Simulation summary

LC-ωPBE-D3(BJ)/SMD//B3LYP-D4 predicts that HF$_{2}$⁻-mediated Sn–O bond scission in the SnO$_{2}$ model cluster Sn(OH)$_{3}$-OSn(OH)$_{3}$ in water (3 added explicit waters, c(etchant) = 1 mol/L, via initial addition of the new group to the metal) (remark: this method missed its lab check; the change with temperature is unreliable; the metal has fewer neighbors than in many solids, so may react far more easily than its film; the metal may hold too few waters; ωB97M-V's barriers on metals are below measured ones; forms with a further bridge, which can be much lower, were left out) has a log10 of the Eyring rate constant per bond (s⁻¹) at 80 °C and 1 M etchant of 4.5.